Calculated properties

compound  space group  theory  1D u_rms(Ga) at 298 K [Å]  1D u_rms(Te) at 298 K [Å]
orthorhombic Ga2Te3  Imm2, no. 44  r²SCAN+rVV10  0.122  0.122